crystal  space group  method  remark  top zone-centre optical mode [cm⁻¹]
LiAgCl2  R-3m  PET-MAD-S 1.6 (machine-learned potential)  without LO-TO splitting  277